First-principles data

1. Ge(100) slab with S surface coverage of 6.3 atoms per square nanometre, built from the bare p(2×2) surface with buckled dimers, reaction H2S(g) → S(surface) + H2(g), 1.28 nm² cell: (RPA+rSE)@PBEsol//r2SCAN+rVV10 (remark: r2SCAN+rVV10 missed its lab check on metals; a rebuilt layer, which a real surface needn't reach) cumulative average reaction energy up to this coverage, starting from zero -1.14 eV
2. Si(111), each top Si atom capped by one F, after adsorption of 10.4 F nm⁻², reaction F(g) → F(surface), 1.15 nm² cell: r2SCAN+rVV10 (remark: this method missed its lab check on metals; a rebuilt layer, which a real surface needn't reach) cumulative average reaction energy up to this coverage, starting from zero -4.95 eV